Calculated properties

r²SCAN gives dolomite-type SrSn(BO3)2 (R-3) a thermal pressure slope ∂P_th/∂T along a at room temperature of 1.6 MPa/K, a ∂P_b/∂T at constant strain at room temperature of 1.6 MPa/K and a compressive thermal stress along c per unit temperature rise in a fixed cell at room temperature of 1.3 MPa/K. r²SCAN predicts that skutterudite iridium triphosphide has a maximum phonon wavenumber of 521 cm⁻¹, a DOS-weighted average phonon frequency ω_av of 318 cm⁻¹, a Debye temperature from the mean phonon frequency of 610 K, a widest phononic band gap of 38 cm⁻¹, an energy of zero-point lattice vibrations of 59.2 meV/atom and a specific heat at constant volume at 298 K of 0.284 J/g·K. r²SCAN gives YBi2O4Br (P4/mmm) an ε_s of 23.7. r2SCAN+rVV10 and r2SCAN gives BiSiTe3 (R-3) a Fröhlich coupling constant α for electrons of 0.406, an electron polaron binding energy of 6.1 meV, an electron polaron effective mass of 0.16 mₑ, a Frohlich coupling strength for holes of 0.940, an E_bind of the hole polaron of 15 meV and a polaron effective mass m_p* (holes) of 0.79 mₑ.